DFT results

* BN (Fmm2), two-dimensional (2D) nanosheet, 2-layer: optB88-vdW electron affinity 2.01 eV [expt.: BN (cubic, F-43m): electron affinity = -0.3 eV]
* (11-20) ZnSnN2 surface (R3m), film thickness 6.8 Å: DFT-PBE electron affinity 4.95 eV
* BaSbBr (Fdd2), (010) surface, 7.7 Å film: PW91 electron affinity 2.94 eV
* (110) MoReS2Te2 surface (Imm2), film thickness 10.0 Å: r2SCAN+rVV10 electron affinity 4.57 eV
* stibnite Sb2S3 (Pnma), sheet, 2 layers: r2SCAN+rVV10 electron affinity 4.10 eV
* BiSbTe3 (R3m), two-dimensional (2D) nanosheet, 2-layer: SCAN electron affinity 4.44 eV
* (010) SrSnO2 surface (P2_1/m), film thickness 4.4 Å: HSE06@PBE electron affinity 2.11 eV
* Sc3Sb5Te12, two-dimensional (2D) nanosheet: RPBE (remark: doubtful) electron affinity 4.30 eV